Crystal, Space group, experiment, Theory, ΔHf [eV/atom]
Y2NCl2, "P-3m1, trigonal", -, r2SCAN+D4, -2.3
Cs2S2O5, P21/m, "Cs2S2O5 (phase not stated): formation enthalpy -1521 kJ/mol, or -1.752 eV/atom (298 K)", r2SCAN+rVV10, -1.8